DFT results

Q: What does r2SCAN with HSE06's shift give for amorphous Al0.72B0.2Ti0.08O1.54 (remark: a learned potential made the glass)?
A: The computed Tauc bandgap Eg is 4.235 eV and the n (λ = 633 nm) is 1.702.